Computed values

Within GGA-PBEsol, triclinic Cu3Ag3O2 (space group P1, no. 1) is found to have a bulk modulus of 132 GPa.

tetragonal Hf2PdCu2 (space group P4/mbm, no. 127) was studied in GGA-PBEsol, where its elastic constant C33 equals 215.9 GPa, its elastic constant C44 equals 71.18 GPa, its ν (Hill average) equals 0.333, its polycrystalline longitudinal sound velocity equals 4.436 km/s, its vt (polycrystal) equals 2.219 km/s and its ΘD (elastic) equals 294.4 K.

Within SevenNet-0 (machine-learned potential), neutral antisite S on the Ag sublattice in trigonal YAgS2 (space group P3m1, no. 156) (36-atom cell, from the pure elements) (remark: doubtful: a label or description may not fit the structure that was computed) is found to have a defect formation energy of 0.96 eV.

Within vdW-DF-cx, a Hf dopant on an Y site in trigonal YScIr (space group P31m, no. 157) (1 in 9) is found to have a density of states within about 0.4 eV of the Fermi energy of 0.978 states/eV per atom.

Within GGA-PBEsol, tetragonal K2MnI2Cl4 (space group I4/mmm, no. 139) is found to have an enthalpy of formation of -1.29 eV atom⁻¹.

orthorhombic HfZr5MnZn5 (space group Imm2, no. 44) was studied in SevenNet-0 (machine-learned potential), where its mean atomic volume equals 18.3 Å3/atom.

The (110) surface of CuZnAs (space group F-43m) (4.1 Å film) was studied in HSE, where its calculated energy band gap equals 0.83 eV.

tetragonal TiTaSn (space group I4/mmm, no. 139) was studied in GGA-PBEsol, where its density of states within about 0.2 eV of the Fermi energy equals 0.654 states/eV per atom.